DFT results

PtSb (10-11) [P6_3/mmc] on a MgO (100) [Fm-3m] substrate, coincidence cell 2 | r2SCAN+rVV10 | d_min (film–substrate) 2.25 Å | interfacial dipole 1.35 eV
CaCl2 (100) [Pnnm] on a B4C (010) [Cm] substrate | r2SCAN+rVV10 | d_min (film–substrate) 1.81 Å | interfacial dipole 1.23 eV